Calculated properties

InSb [F-43m, no. 216], sheared along [11-2] on (111), cell otherwise free to relax by r2SCAN -> strain normal to the plane (at 1.4% shear strain) 0.0 %, strain normal to the plane (at 3.5% shear strain) 0.0 %, strain normal to the plane (at 7% shear strain) 0.0 %, strain normal to the plane (at 10.5% shear strain) 0.0 %, strain normal to the plane (at 14% shear strain) 0.0 %, strain normal to the plane (at 17.5% shear strain) 0.0 %
BAs [F-43m], in biaxial tension in (111), equal strains in the plane, free along its normal by r2SCAN -> strain normal to the plane (at 12% biaxial strain) -1.9 %, strain normal to the plane (at 14% biaxial strain) -2.2 %, strain normal to the plane (at 16% biaxial strain) -2.4 %, strain normal to the plane (at 18% biaxial strain) -2.7 %, strain normal to the plane (at 20% biaxial strain) -3.0 %, strain normal to the plane (at 22% biaxial strain) -3.3 %